Simulation summary

[PBEsol] Sc4Sb2BiP (space group P-3m1): density of states within about 0.2 eV of the Fermi level = 0.260 states/eV per atom, shear modulus (Hill average) = 40.20 GPa, Young's modulus (Hill average) = 102.8 GPa, elastic constant C11 = 112.1 GPa, elastic constant C12 = 50.56 GPa, elastic constant C13 = 62.86 GPa
[r2SCAN] V3WCN2 (space group Imm2), +2.4% biaxial strain in the (010) plane: density of states within about 0.2 eV of the Fermi level = 0.610 states/eV per atom, mean in-plane stress, positive in tension = 15.54 GPa
[r2SCAN+rVV10] CuNi2In (space group I-4m2): density of states within about 0.2 eV of the Fermi level = 0.556 states/eV per atom, mean Fermi velocity = 5.142 10⁵ m/s
[LDA] Mn3Ge (space group Pm-3m), spins parallel: density of states within about 0.2 eV of the Fermi level = 1.152 states/eV per atom, mean Fermi velocity = 1.764 10⁵ m/s, spin polarisation near the Fermi level = 68.29 %, largest spin moment on one atom = 1.596 μB; vs measured: Mn3Ge (hexagonal, P63/mmc): ordered moment = 2 μB (for Mn, neutron diffraction)
[PBEsol] Si5CSn4 (space group R3m), at 1.5 GPa: density of states within about 0.2 eV of the Fermi level = 0.104 states/eV per atom
[vdW-DF2] ScTiPd6 (space group P4/mmm), +2% biaxial strain in the (001) plane (remark: doubtful): density of states within about 0.2 eV of the Fermi level = 0.393 states/eV per atom
[SOGGA] Y2TaCo2 (space group Immm), +1.5% biaxial strain in the (001) plane: density of states within about 0.2 eV of the Fermi level = 0.901 states/eV per atom, energy relative to the unstrained cell = 5.356 meV/atom, mean in-plane stress, positive in tension = 3.116 GPa
[HSE06] CoNiAgCu (space group Pmm2), +1% uniaxial strain along [001], other dimensions held: density of states within about 0.2 eV of the Fermi level = 0.311 states/eV per atom, spin polarisation near the Fermi level = -34.02 %, largest spin moment on one atom = 2.192 μB
[PBEsol] Zr6Ge2N (space group P-31m), -2% biaxial strain in the (11-20) plane: density of states within about 0.2 eV of the Fermi level = 0.763 states/eV per atom, energy relative to the unstrained cell = 6.235 meV/atom, mean in-plane stress, positive in tension = -2.399 GPa
[SCAN] Ni2In3 (space group P-3m1), +1.2% uniaxial strain along [0001]: density of states within about 0.2 eV of the Fermi level = 0.302 states/eV per atom
[HSE12s] Ti3Sn (space group Pm-3m), +1.6% biaxial strain in the (001) plane (remark: doubtful: the average over energy may be far from the value at the Fermi level itself, and can even change the other way): density of states within about 0.2 eV of the Fermi level = 0.869 states/eV per atom
[vdW-DF2] CoPSiO (space group Pmc2_1): density of states within about 0.2 eV of the Fermi level = 0.626 states/eV per atom, spin polarisation near the Fermi level = -72.22 %, largest spin moment on one atom = 1.338 μB
[BLYP] Ta2Mn3Al (space group P4/mmm): density of states within about 0.2 eV of the Fermi level = 1.133 states/eV per atom, spin polarisation near the Fermi level = -72.79 %, largest spin moment on one atom = 1.238 μB
[revTPSS] L12 Pt3Sn (space group Pm-3m), -2% uniaxial strain along [111]: density of states within about 0.2 eV of the Fermi level = 0.308 states/eV per atom, mean Fermi velocity = 3.102 10⁵ m/s, energy relative to the unstrained cell = 4.713 meV/atom, uniaxial stress, positive in tension = -4.855 GPa
[rMGGAC] NbO (space group Pm-3m), +0.75% uniaxial strain along [111]: density of states within about 0.2 eV of the Fermi level = 0.341 states/eV per atom
[HSE06] Mg3Y3AgCuZn (space group P-6): density of states within about 0.2 eV of the Fermi level = 0.608 states/eV per atom
[PBEsol] Ta3Cu4 (space group I4/mmm): density of states within about 0.2 eV of the Fermi level = 0.713 states/eV per atom
[OFR2] NbW8 (space group I4/mmm), +3% biaxial strain in the (001) plane, other dimensions held: density of states within about 0.2 eV of the Fermi level = 0.409 states/eV per atom
[WC] Ti2C (space group P-3m1): density of states within about 0.2 eV of the Fermi level = 0.798 states/eV per atom, mean Fermi velocity = 2.386 10⁵ m/s
[WC] BaPt2Si (space group Pmmn): density of states within about 0.2 eV of the Fermi level = 0.365 states/eV per atom
[r2SCAN] Mg2LaAs2 (space group P-3m1), +3% biaxial strain in the (0001) plane: density of states within about 0.2 eV of the Fermi level = 0.407 states/eV per atom, mean in-plane stress, positive in tension = 3.216 GPa
[PBEsol] La3Mg4Lu (space group P4/mmm), +2.25% biaxial strain in the (001) plane: density of states within about 0.2 eV of the Fermi level = 1.025 states/eV per atom, energy relative to the unstrained cell = 3.664 meV/atom, mean in-plane stress, positive in tension = 0.828 GPa
[HSEsol] NdCu2GeP (space group I4mm): density of states within about 0.2 eV of the Fermi level = 0.307 states/eV per atom, spin polarisation near the Fermi level = 15.57 %, largest spin moment on one atom = 3.054 μB
[AM05] HfPdP (space group P-62m): density of states within about 0.2 eV of the Fermi level = 0.570 states/eV per atom